Calculated properties

| Crystal | Space group | Case | measured | Theory | Remark | Result |
|---|---|---|---|---|---|---|
| Ca2PtNiGe2 | P-4m2, #115 | - | - | HISS | - | bulk modulus 66 GPa |
| BaSrPtO3 | C2/m | - | - | BLYP | doubtful | mean electron effective mass 0.41 electron masses |
| LaThN2I | P21/m | at 1 GPa | - | HSE06 | - | lattice constant a 7.462 Å; lattice constant b 4.273 Å; lattice constant c 8.297 Å; density 6.862 g/cm³; mean distance to the nearest neighbour 2.539 Å; shortest distance from La to its first shell of neighbours 2.385 Å |
| ZrS2 | Pbca, #61 | - | - | HSE06 | - | theoretical smallest direct gap 1.853 eV |
| RuPtNi2Ge2 | P4mm, #99 | - | - | PET-OMat-S (machine-learned potential) | - | formation energy -0.25 eV per atom |
| KAlSeTe | I2_12_12_1, #24 | +3.6% strain along [010], no Poisson relaxation | - | r²SCAN | - | energy relative to the unstrained cell 6.788 meV/atom; uniaxial stress, positive in tension 1.779 GPa |
| Ta2SiB | P63/mmc | - | - | SCAN | - | volume 14.0 Å³ per atom |
| CaPbTe2 | R-3m | - | - | HISS | - | theoretical band gap 2.24 eV |
| Sc4Ga3Si5 | Cm, #8 | - | - | r²SCAN+D3(BJ) | - | volume 16.9 Å³ per atom |
| chalcopyrite CuGaTe2 | I-42d, #122 | - | Young's modulus 60.4 GPa (chalcopyrite, ultrasound) | PBEsol | - | shear modulus (Hill average) 26.59 GPa; Young's modulus (Hill average) 68.89 GPa; elastic constant C11 79.19 GPa; elastic constant C12 44.89 GPa; elastic constant C13 44.66 GPa; elastic constant C33 78.73 GPa |
| HfZrMoPd | P4mm, #99 | - | - | PBEsol | - | formation energy -0.43 eV per atom |
| TlScTe2 | R3m | - | - | PBEsol | - | lowest optical phonon at the zone centre (negative if imaginary) 49.06 cm⁻¹ |